compound; space group; functional; average volume per atom [Å³/atom]
Rb2ThO3; C2/m, monoclinic; r2SCAN; 20